DFT results

With r²SCAN+rVV10, we obtain for the reaction [C5HF6O2]* + RuO4 → [C5HF6O2]O2RuO2* at a full inhibitor layer of hexafluoroacetylacetone (enol) (bound by Hhfac + NH2* → C5HO2F6* + NH3; 1.7 per nm²), less one molecule per cell, on amorphous Si₃N₄, surface groups: 4.3 NH₂/nm² + 4.3 NH/nm² (1.16 nm² of surface per supercell) (remark: one patch of a glass that a learned potential made; the slab has a lower form) a reacting C-O distance at the transition state (shorter of two) of 1.91 Å and a reacting C-O distance at the transition state (longer of two) of 2.17 Å.